First-principles data

crystal	case	functional	shortest bond from adsorbate C to surface Zn [Å]	largest change in Ru-C bond length on adsorption [Å]	largest change in C-C bond length on adsorption [Å]
RuCp2 adsorbed on bare zinc-blende ZnS(110)	coverage 0.82 per nm², intact	r2SCAN+rVV10	2.44	-0.021	0.016